{"compound": "SrEuCo4P4", "space_group": "P4/mmm", "method": "DFT (r2SCAN)", "net magnetic moment μ [μ_B/atom]": 0.00}
{"compound": "CsFeCr2O8", "space_group": "C2/m", "method": "r2SCAN+U", "net magnetic moment μ [μ_B/atom]": 0.00}
{"compound": "Rb2FeI3Br", "space_group": "P2_1", "method": "r2SCAN+U", "remark": "the magnetic order is undecided", "net magnetic moment μ [μ_B/atom]": 0.57}
{"compound": "CsCr2S2F", "space_group": "P4/mmm", "method": "r2SCAN+rVV10", "net magnetic moment μ [μ_B/atom]": 0.00}